First-principles data

| Compound | Space group | Case | Method | Remark | Result |
|---|---|---|---|---|---|
| orthorhombic TiSi | Pnma | Si randomly substituted for Ti, defect-to-lattice-site ratio 6.2:100, corresponding to 12% of the titanium positions | DFT-PBEsol | many defects may have changed form on relaxing | N(EF) 0.46 states/(eV atom) |
| a free-standing (001) film of 6 cation layers cut from tetragonal (P42/nmc) ZrO2 | - | indexed on a 3.6 × 3.6 × 5.2 Å cell, with 1 × (O replaced by NH) on each face per 26 Å² cell | PBEsol on r2SCAN+rVV10 geometries | not checked against measurements; sensitive to the arrangement of H | absolute value of the vacuum-level discontinuity across the film 0.00 eV |
| cubic NiSi2 | Fm-3m | C at an interstitial site | LAK + defect scattering theory | not checked against measurements; the real crystal may never be dilute in its defects | dρ_0/dc (c → 0) 24.5 μΩ cm per at.% |
| adsorbate-free Ru(0001) | - | reaction TiCl3* → TiCl2* + Cl* (further dissociation; following TiCl4 → TiCl3* + Cl*; the grafted Ti is bonded to three Ru of the surface), surface supercell of 1.01 nm² | RPBE//r2SCAN+rVV10 | not checked against measurements; a higher saddle may lie on the way; the saddle covers only a later part of the step | energy barrier measured from the start of the path 0.07 eV; reverse barrier height Eb,rev 0.22 eV; overall energy barrier (largest rise from any state to a later one) 0.12 eV |
| amorphous oxide of In and Ga in the atomic ratio 1:5 | - | Ga atom (neighbours O at 1.84, 1.85, 1.86 and 1.87 Å; nearest metal Ga at 3.07 Å; 4.65 Å from the defect) at an O vacancy (charge +1; the missing O was bonded to 1 In and 2 Ga; nearest metals Ga at 1.5 Å, Ga at 2.0 Å, In at 2.5 Å, Ga at 3.3 Å and Ga at 3.6 Å) | LAK on r2SCAN geometries | a learned potential made the glass; this form is never the stable one in HSE06 | s-channel spin population in the atom's projector augmented-wave sphere 0.002 electrons; p-orbital spin population in the atom's PAW sphere 0.001 electrons; d-projected spin population within the atomic PAW sphere 0.001 electrons |
| gaseous GeH3(OMe)⁻ | - | doublet, anion of: methoxygermane | ωB97X-D3(BJ) | the ion is at best metastable | θ_max(H–Ge–O) 163 degrees |
| 3C-SiC | F-43m | Ti on the C site | DD-RSH-CAM | a lower state may be missing; this method missed its lab check on levels | 300 K emission peak width (FWHM) for capture of a VBM hole by the +1 charge state 0.32 eV |
| SiH2I* → SiHI* + H* on the Si-terminated CoSi2(111) surface | - | - | r2SCAN+rVV10//rev-vdW-DF2 | the same calculation in rev-vdW-DF2 missed its lab check | activation barrier relative to the adsorbed reactant 0.10 eV |
| otherwise H-saturated Si(110) surface | - | band of the Si-Cl stretch of Cl bonded to Si (mixed with the motion of the slab's own bonds; one mode per cell) at the reacting site before the step Cl* + H* → HCl(g) (at two bonded surface atoms (Si-Cl and Ge-H)), simulation cell of 1.3 nm² | r2SCAN+rVV10 | not checked against measurements; this method's intensities are noisy on Si and Ge, and weak ones by twofold or more | IIR per cell (E ⊥ surface) 15 km/mol |
| ZrO2:Y (Pca2₁, 12.5% cation-site substitution, 3.12% of O sites vacant for charge balance) | - | (001) film, +2% biaxial strain, Zr28Y4O62 SQS cell, single domain, axis 1 = long axis, axis 3 ∥ P (fluorite reference) | DFT (LDA) | not checked against measurements; a more distorted form of the stress-free polar phase is lower | elastic stiffness C11 306 GPa; elastic stiffness C22 344 GPa; elastic stiffness C33 339 GPa; elastic stiffness C23 120 GPa; elastic stiffness C13 110 GPa; elastic stiffness C12 110 GPa |
| amorphous indium gallium zinc oxide with an atomic ratio of In:Ga:Zn = 1:2:1 | - | O atom (bonded to 1 In, 1 Ga and 1 Zn; 3.29 Å from the defect) at an O vacancy holding one H (charge -1; as H on metal; the missing O was bonded to 1 In, 1 Ga and 1 Zn; nearest metals Ga at 1.7 Å, In at 2.1 Å, Zn at 2.5 Å, Ga at 2.9 Å and Ga at 3.1 Å) | LAK on r2SCAN geometries | such values missed their lab check; a learned potential made the glass; it may ionize in a larger cell; metals trap two of the electrons, and in HSE06 such forms are almost never as stable as charge +1 | electric quadrupole coupling constant C_Q of the O-17 nucleus 5.04 MHz |
| the gas-phase dissociative ionization e⁻ + Ta(NtBu)(NMe2) → Ta(NMe2)⁺ + NtBu + 2 e⁻ | - | - | PBE0-D3(BJ)//ωB97X-D3(BJ) | not checked against measurements; a ground state's spin is unsure | thermochemical threshold Eth(0 K) 12.15 eV |